Calculated properties

Q: What does DFT-PBEsol give for B2AsN (space group P-4m2)?
A: The mean atomic volume is 9.4 Å3/atom.

Q: What does DFT-PBEsol give for tetragonal Ca4Cd4GeSi3 (space group I4mm, No. 107)?
A: The formation enthalpy is -0.39 eV per atom.

Task: estimate the DFT-r2SCAN result for trigonal GeSi2 (space group P3m1, No. 156) (uniaxial strain ε = -2.4% along [0001]).
Answer: strain energy per atom 7.145 meV per atom and σ (uniaxial, tension positive) -4.513 GPa

Q: What does DFT-r2SCAN give for trigonal F6HfLiNa (space group P312, No. 149)?
A: The mean atomic volume is 12.3 Å3/atom.

Task: estimate the HSE06+D3(BJ) result for Pt2TeSSe2 (space group C2/m) (remark: doubtful: it relaxed to a cell whose proportions differ from the given one's by over 8%).
Answer: mean atomic volume 20.2 Å3/atom

Task: estimate the WC result for hexagonal Ge5Pb (space group P63mc, No. 186).
Answer: electronic DOS in a window of about ±0.4 eV centered on the Fermi energy 0.200 states/eV per atom

Q: What does DFT-PBEsol give for C2Ti3Zn MAX phase?
A: The lowest optical phonon frequency at Γ (imaginary shown as negative) is 49.40 cm⁻¹, the phonon-induced electrical resistivity parallel to the basal plane at 300 K is 18.29 μΩ·cm, the phonon-induced electrical resistivity in the c direction at 300 K is 79.63 μΩ·cm, the λep is 0.271 and the 300 K electron mean free path is 7.795 nm.

Q: What does PET-OMAD-S (machine-learned potential) give for tetragonal HfRu2Sn2Zr (space group P-4m2, No. 115)?
A: The lowest optical phonon frequency at Γ (imaginary shown as negative) is 64.27 cm⁻¹.

Q: What does PET-OMat-S (machine-learned potential) give for tetragonal CHf3N3Ti (space group I4mm, No. 107)?
A: The elastic stiffness constant C44 is 137.1 GPa, the ν (Hill average) is 0.237, the longitudinal wave velocity of the polycrystalline aggregate is 6.290 km s⁻¹, the isotropic aggregate VS is 3.694 km s⁻¹ and the ΘD (elastic) is 540.7 K.

Task: estimate the AK13 result for trigonal HMgPRa (space group P3m1, No. 156) ((0001) biaxial strain, ε = -1%).
Answer: calculated direct band gap 3.394 eV

Q: What does SevenNet-0 (machine-learned potential) give for Zr2Ag3 (space group I4/mmm)?
A: The lowest optical phonon frequency at Γ (imaginary shown as negative) is 74.54 cm⁻¹.

Task: estimate the DFT-PBEsol result for tetragonal Ag2Te4VZn (space group I-4, No. 82).
Answer: mean atomic volume 29.0 Å3/atom